Simulation summary

According to vdW-DF2, V2Cr2Al5 [#71] (remark: doubtful: the cell and its end members may not have kept one structure) has a V4Al5–Cr4Al5 mixing energy (I4/mmm endmembers as reference) of 1.976 meV/atom.
According to GGA-PBEsol, V3CrAl5 [#44] (remark: doubtful: the cell and its end members may not have kept one structure) has a V4Al5–Cr4Al5 mixing energy (I4/mmm endmembers as reference) of 8.473 meV/atom.